crystal & case & theory & remark & stable defect charge at E$_F$ − E$_V$ = 0, with E$_V$ that of a-InGaZn$_4$O$_7$ [e] & defect charge state with the Fermi level at the conduction band edge of amorphous InGaZn$_4$O$_7$ [e] \\
\hline
N_O near the a-HfO$_2$/a-InGaZn$_4$O$_7$ interface & d = 2.9 Å from interface 2 into a-InGaZn$_4$O$_7$, first shell 1 Ga / 3 Zn & HSE06 & one site in one model; shallow levels aren't counted; includes a wider rearrangement of the stack; a more oxidized form may be more stable; its depth differs with its charge & 5 & -1 \\
N_O near the a-Al$_2$O$_3$/a-InGaZn$_4$O$_7$ interface & distance to interface 1 = 5.2 Å, in a-Al$_2$O$_3$, Al coordination number 3 & HSE06 & one site in one model; shallow levels aren't counted & 1 & -1 \\